DFT results

ωB97X-D3(BJ) run on SnCl3I···AlClI2 product complex formed by gas-phase ligand exchange between SnCl4 and AlI3, multiplicity = 1 finished: Sn-Cl bond length (bond that breaks during the reaction) = 2.98 Å, MBO of the Sn–Cl bond that breaks in the reaction = 0.27, Al-I bond length (bond that breaks during the reaction) = 4.42 Å, MBO of the Al–I bond that breaks in the reaction = 0.00, Sn-I internuclear distance for the bond formed in going from reactants to products = 2.58 Å, Sn–I Mayer BO (bond made in the reaction) = 1.17
ωB97X-D3(BJ) run on Sn(C2H5)Cl···Zn(C2H5)Cl product complex formed by gas-phase ligand exchange between SnCl2 and Zn(C2H5)2, multiplicity = 1 finished: Sn-Cl bond length (bond that breaks during the reaction) = 2.59 Å, MBO of the Sn–Cl bond that breaks in the reaction = 0.52, Zn-C bond length (bond that breaks during the reaction) = 3.64 Å, MBO of the Zn–C bond that breaks in the reaction = 0.00, Sn-C internuclear distance for the bond formed in going from reactants to products = 2.19 Å, Sn–C Mayer BO (bond made in the reaction) = 1.01
ωB97X-D3(BJ) run on gaseous SnCl3(OiPr), name: trichloro(isopropoxo)tin finished: distance from central Sn to ligand Cl = 2.285 Å, tin–oxygen distance = 1.921 Å, θ_min(Cl–Sn–Cl) = 109 degrees, widest Cl–Sn–Cl angle = 110 degrees, smallest Cl–Sn–O valence angle = 107 degrees, largest ∠Cl–Sn–O = 112 degrees
PBE0-D3(BJ) run on gaseous SnCl2(C2H4) finished: coordination bond length Sn-Cl, central atom to ligand = 2.394 Å, shortest Sn–C bond distance between the central atom and a ligand = 2.902 Å, longest tin-carbon distance from centre to ligand = 3.003 Å, partial charge on the central Sn from IAO population analysis = 0.74 e, Bader partial charge on the Sn centre = 1.19 e
ωB97X-D3(BJ) run on gaseous SnCl2(C2H4)⁺, doublet, cation of: dichloro(ethylene)tin finished: distance from central Sn to ligand Cl = 2.275 Å, shortest Sn–C bond length (central atom to ligand) = 2.524 Å, longest center-to-ligand Sn–C distance = 2.752 Å, smallest C2H4-Sn-Cl angle = 98 degrees, largest C2H4-Sn-Cl angle = 99 degrees, angle subtended at Sn by two Cl atoms = 114 degrees
ωB97X-D3(BJ) run on gaseous SnCl(OH), name: chloro(hydroxo)tin finished: tin–chlorine distance = 2.373 Å, tin–oxygen distance = 1.962 Å, angle between the Sn–Cl and Sn–O bonds = 96 degrees